Calculated properties

YPtMn [Pmma, No. 51]
functional: PET-OMat-S (machine-learned potential)
remark: not the ground state; doubtful: it relaxed to a cell whose proportions differ from the given one's by over 8%; without LO-TO splitting
highest-frequency Γ mode without LO–TO splitting: 249 cm⁻¹